DFT results

1. Mg6Pd8SbAs (P2/m), +1% biaxial strain in the (001) plane: r2SCAN volume 16.2 Å³ per atom
2. tetragonal Ni₂PtTi (P4/mmm), biaxially strained by +1.5% in the (001) plane: N12 volume 12.7 Å³ per atom